Calculated properties

Compound; Symmetry; System; Method; Result
Nb3Pd; P4/mmm; -; PBEsol+DMFT; "largest lasting moment of a d shell in the paramagnet 0.141 μB; largest instantaneous moment of a d shell 1.764 μB; mass enhancement of the quasiparticles 1.133"
C3HfNbTa; P-3m1; -; PBEsol+DMFT; "largest lasting moment of a d shell in the paramagnet 0.045 μB; largest instantaneous moment of a d shell 1.653 μB; mass enhancement of the quasiparticles 1.027"
AlMo; Pmma; -; PBEsol+DMFT; "largest lasting moment of a d shell in the paramagnet 0.077 μB; largest instantaneous moment of a d shell 1.744 μB; mass enhancement of the quasiparticles 1.108"
Mn2CoSn; F-43m; +2% biaxial strain in the (111) plane, other dimensions held; PBEsol+DMFT; "largest lasting moment of a d shell in the paramagnet 3.649 μB; largest instantaneous moment of a d shell 3.781 μB"
Ta2VMoGa2; P-4m2; on the lattice of Hf2VMoGa2; PBEsol+DMFT; "largest lasting moment of a d shell in the paramagnet 0.148 μB; largest instantaneous moment of a d shell 1.829 μB; mass enhancement of the quasiparticles 1.099"
Mn7Pd; Fm-3m; -; PBEsol+DMFT; "largest lasting moment of a d shell in the paramagnet 0.973 μB; largest instantaneous moment of a d shell 2.285 μB; mass enhancement of the quasiparticles 2.299"
V3SnN; Pm-3m; -; PBEsol+DMFT; "largest lasting moment of a d shell in the paramagnet 0.399 μB; largest instantaneous moment of a d shell 1.909 μB; mass enhancement of the quasiparticles 1.460"
AsCuV; P4/nmm; -; PBEsol+DMFT; "largest lasting moment of a d shell in the paramagnet 0.283 μB; largest instantaneous moment of a d shell 1.846 μB; mass enhancement of the quasiparticles 1.272"
WVTe4; R3m; on the lattice of WMoTe4; PBEsol+DMFT; "largest lasting moment of a d shell in the paramagnet 0.762 μB; largest instantaneous moment of a d shell 2.006 μB; mass enhancement of the quasiparticles 1.711"
K2O6RuSc; Amm2; with the lattice vectors of K2TiRuO6; PBEsol+DMFT; "largest lasting moment of a d shell in the paramagnet 0.318 μB; largest instantaneous moment of a d shell 1.679 μB; mass enhancement of the quasiparticles 1.116"
Al5IrNi2Ru2; P4mm; -3% uniaxial deformation along [100]; PBEsol+DMFT; "largest lasting moment of a d shell in the paramagnet 0.105 μB; largest instantaneous moment of a d shell 1.368 μB; mass enhancement of the quasiparticles 1.150"
Ti3Se5S; P31m; -; PBEsol+DMFT; "largest lasting moment of a d shell in the paramagnet 0.056 μB; largest instantaneous moment of a d shell 1.466 μB; mass enhancement of the quasiparticles 1.094"